According to r2SCAN+rVV10, CaIn2 (P63/mmc, #194) has a magnetic moment of 0.00 μB per atom. According to r2SCAN meta-GGA, Mg16Hf7TcO32 (C2/m, #12) (remark: the magnetic order is undecided) has a magnetic moment of 0.05 μB per atom. At the r2SCAN meta-GGA level, Sc4Bi3Te (Cmmm, #65) shows a magnetic moment of 0.00 μB per atom. According to r2SCAN meta-GGA, Ca3Bi2O (Pbam) has a magnetic moment of 0.00 μB per atom. According to r2SCAN meta-GGA, GaZr3N2 (P63/mmc) has a magnetic moment of 0.00 μB per atom. According to r2SCAN meta-GGA, FeSi-type PdAl has a magnetic moment of 0.00 μB per atom. At the r2SCAN meta-GGA level, Bi3OsTa12O36 (Cm, #8) (remark: the magnetic order is undecided) shows a magnetic moment of 0.10 μB per atom. According to HSE06 hybrid DFT, Y3NTe3 (P21/c) has a magnetic moment of 0.00 μB per atom.